Simulation summary

* Mg_Cu substitutional defect at the Σ5(210)[001] STGB in fcc Cu, one Mg atom per 0.14 nm² of boundary, pulled along its normal at 0 K with the lateral lattice held, 30-site bicrystal 3.6 Å across at its narrowest with boundaries 12 Å apart, strain counted from the clean bicrystal's length, tension positive: r2SCAN meta-GGA (remark: not fully relaxed) axial stress at an applied strain of 21% 8.8 GPa